ωB97X-D3(BJ) gives the reactant complex of the gas-phase ligand exchange Cu(Me-amd) + SiH3N(CH3)2 → Cu(N(CH3)2) + SiH3N(C(CH3)(NCH3))(CH3) (singlet; Me-amd: N,N'-dimethylacetamidinate) a Cu-N distance (bond that the reaction breaks) of 1.89 Å, a Cu-N Mayer bond order (bond that the reaction breaks) of 0.83, a Si-N distance (bond that the reaction breaks) of 1.79 Å, a Si-N Mayer bond order (bond that the reaction breaks) of 0.87, a Cu-N distance (bond that the reaction forms) of 1.96 Å and a Cu-N Mayer bond order (bond that the reaction forms) of 0.46.
ωB97X-D3(BJ) gives the transition state of the gas-phase ligand exchange Cu(iPr-amd) + BH3 → CuH + BH2N(C(CH3)(NCH(CH3)2))(CH(CH3)2) (singlet path, step 2 of 2; iPr-amd: N,N'-diisopropylacetamidinate) a Cu-N distance (bond that the reaction breaks) of 1.95 Å, a Cu-N Mayer bond order (bond that the reaction breaks) of 0.48, a B-H distance (bond that the reaction breaks) of 2.21 Å, a B-H Mayer bond order (bond that the reaction breaks) of 0.18, a Cu-H distance (bond that the reaction forms) of 1.51 Å and a Cu-H Mayer bond order (bond that the reaction forms) of 0.79.